DFT results

InGaN2 [P3m1] by PBE -> shear modulus (Hill average) 69.39 GPa, Young's modulus (Hill average) 178.4 GPa, elastic constant C11 231.1 GPa, elastic constant C12 92.94 GPa, elastic constant C13 79.28 GPa
CdMg4S3Se2 [R3m] by PET-MAD-S 1.6 (machine-learned potential) -> shear modulus (Hill average) 18.76 GPa, Young's modulus (Hill average) 50.40 GPa, elastic constant C11 80.70 GPa, elastic constant C12 44.50 GPa, elastic constant C13 36.04 GPa, elastic constant C33 88.31 GPa
Sc6AlN7 [R-3m] by PET-OMAD-S (machine-learned potential) -> shear modulus (Hill average) 155.3 GPa, Young's modulus (Hill average) 369.7 GPa, elastic constant C11 413.5 GPa, elastic constant C12 94.60 GPa, elastic constant C13 86.11 GPa, elastic constant C33 427.9 GPa
Sc3InN4 [P4/mmm] by PBEsol -> shear modulus (Hill average) 139.2 GPa, Young's modulus (Hill average) 339.9 GPa, elastic constant C11 410.2 GPa, elastic constant C12 88.49 GPa, elastic constant C13 118.8 GPa
MnVAs2 [P-3m1] by PET-OMat-S (machine-learned potential) -> shear modulus (Hill average) 56.63 GPa, Young's modulus (Hill average) 143.6 GPa, elastic constant C11 132.6 GPa, elastic constant C12 61.09 GPa, elastic constant C13 102.5 GPa, elastic constant C33 191.1 GPa
In2AlN3 [Immm] by PBEsol -> shear modulus (Hill average) 119.2 GPa, Young's modulus (Hill average) 298.0 GPa
BeCd2ZnSe4 [Pmm2] by PET-OMat-S (machine-learned potential) -> shear modulus (Hill average) 22.67 GPa, Young's modulus (Hill average) 59.42 GPa
AgNiCu2 [P4mm] by EAM (force field) -> shear modulus (Hill average) 29.14 GPa, Young's modulus (Hill average) 80.49 GPa, elastic constant C11 150.1 GPa, elastic constant C12 71.74 GPa, elastic constant C13 111.9 GPa, elastic constant C33 143.0 GPa
TiSn3S8 [R-3m] by PET-OMat-S (machine-learned potential) -> shear modulus (Hill average) 25.42 GPa, Young's modulus (Hill average) 62.23 GPa, elastic constant C11 75.54 GPa, elastic constant C12 21.02 GPa, elastic constant C13 16.53 GPa, elastic constant C33 79.07 GPa
Zn2HfSnO6 [R3] by PBEsol -> shear modulus (Hill average) 78.82 GPa, Young's modulus (Hill average) 207.0 GPa, elastic constant C11 313.8 GPa, elastic constant C12 148.4 GPa, elastic constant C13 125.3 GPa
NaLaAsI [P4/mmm] by PET-OMat-S (machine-learned potential) -> shear modulus (Hill average) 21.23 GPa, Young's modulus (Hill average) 53.76 GPa, elastic constant C11 80.50 GPa, elastic constant C12 42.33 GPa, elastic constant C13 11.51 GPa, elastic constant C33 64.03 GPa
Pb2CGe [P3m1] by PBE -> shear modulus (Hill average) 19.52 GPa, Young's modulus (Hill average) 51.56 GPa, elastic constant C11 71.87 GPa, elastic constant C12 37.06 GPa, elastic constant C13 31.20 GPa, elastic constant C33 90.01 GPa
trigonal Mg3As2 by PBE -> shear modulus (Hill average) 22.86 GPa, Young's modulus (Hill average) 60.02 GPa, elastic constant C11 96.92 GPa, elastic constant C12 45.94 GPa, elastic constant C13 26.99 GPa
TiO2 [P3_221] by rigid-ion Morse (force field) -> shear modulus (Hill average) 17.84 GPa, Young's modulus (Hill average) 50.19 GPa, elastic constant C11 119.0 GPa, elastic constant C12 63.90 GPa, elastic constant C13 80.18 GPa, elastic constant C33 120.3 GPa [expt.: TiO2 (rutile, P42/mnm): shear modulus = 110 GPa (298 K); TiO2 (tetragonal): Young's modulus = 280 GPa]
In4B2P5As [Pm] by PET-OMAD-S (machine-learned potential) -> shear modulus (Hill average) 41.49 GPa, Young's modulus (Hill average) 106.2 GPa
TiMoCoAl [Pmmm] by PET-OMat-S (machine-learned potential) -> shear modulus (Hill average) 57.42 GPa, Young's modulus (Hill average) 154.2 GPa, Poisson's ratio (Hill average) 0.342, longitudinal speed of sound in a polycrystal 5.942 km/s, transverse speed of sound in a polycrystal 2.909 km/s, elastic Debye temperature 403.1 K
SrCdAsCl [Pmm2] by SevenNet-l3i5+D3(BJ) (machine-learned potential) (remark: doubtful) -> shear modulus (Hill average) 18.54 GPa, Young's modulus (Hill average) 49.62 GPa, Poisson's ratio (Hill average) 0.338, longitudinal speed of sound in a polycrystal 3.865 km/s, transverse speed of sound in a polycrystal 1.913 km/s, elastic Debye temperature 217.4 K
TaNbC2 [C2/c] by PET-OMAD-S (machine-learned potential) -> shear modulus (Hill average) 145.0 GPa, Young's modulus (Hill average) 373.1 GPa, highest zone-centre vibration of the computed cell 686.8 cm⁻¹, energy relative to the C2/m order 0.092 meV/atom, Poisson's ratio (Hill average) 0.286, longitudinal speed of sound in a polycrystal 6.563 km/s
In2GaN3 [I-4m2] by PBE+D3(BJ) -> shear modulus (Hill average) 61.57 GPa, Young's modulus (Hill average) 161.2 GPa, elastic constant C11 242.6 GPa, elastic constant C12 60.65 GPa, elastic constant C13 117.7 GPa, elastic constant C33 192.3 GPa
Zn4Se3Te [P3m1] by SevenNet-0 (machine-learned potential) -> shear modulus (Hill average) 18.41 GPa, Young's modulus (Hill average) 49.42 GPa, elastic constant C11 77.39 GPa, elastic constant C12 43.44 GPa, elastic constant C13 33.85 GPa, elastic constant C33 92.48 GPa
Ba2HgZnO4 [P4/mmm] by MACE-MPA-0 (machine-learned potential) -> shear modulus (Hill average) 23.80 GPa, Young's modulus (Hill average) 62.36 GPa, elastic constant C11 102.5 GPa, elastic constant C12 48.07 GPa, elastic constant C13 27.55 GPa, elastic constant C33 87.62 GPa
HfAl [P4/mmm], cell parameters taken from TiAl by PET-MAD-S 1.6 (machine-learned potential) -> shear modulus (Hill average) 95.83 GPa, Young's modulus (Hill average) 242.4 GPa, elastic constant C11 301.2 GPa, elastic constant C12 86.38 GPa, elastic constant C13 133.6 GPa, elastic constant C33 238.4 GPa
Hf3Si3N8 [R-3m] by PET-OMat-S (machine-learned potential) -> shear modulus (Hill average) 134.3 GPa, Young's modulus (Hill average) 337.4 GPa, elastic constant C11 416.9 GPa, elastic constant C12 141.2 GPa, elastic constant C13 122.1 GPa, elastic constant C33 471.4 GPa
MgZn2S3 [P3m1] by MACE-MPA-0 (machine-learned potential) -> shear modulus (Hill average) 25.55 GPa, Young's modulus (Hill average) 67.74 GPa, elastic constant C11 107.5 GPa, elastic constant C12 46.96 GPa, elastic constant C13 38.90 GPa, elastic constant C33 119.0 GPa